Simulation summary

We ran DFT-r2SCAN on interstitial H in CoRuP2 (Pmc21) and found that its binding energy of one added H atom is -1.10 eV, its volume that one added H atom takes up is 2.4 Å³ and its change of the cell's net moment with one H atom added is 0.00 μB.
When Li₃Ag₁₄IBr₁₈ (Cm) is calculated with DFT-r2SCAN, the electronic permittivity by r2SCAN is 4.13.